Sillén-type BaBiO$_2$Br (0 1 0) surface by band alignment in G0W0 (on r²SCAN's bands) → ionization energy (G0W0) 7.32 eV, E$_{vac}$ − E$_{CBM}$ (G0W0, most stable face) 2.50 eV